Q: What does r²SCAN+rVV10 give for NaBiS2 [P2/c]?
A: The shear modulus is 31 GPa and the Young's modulus is 77 GPa.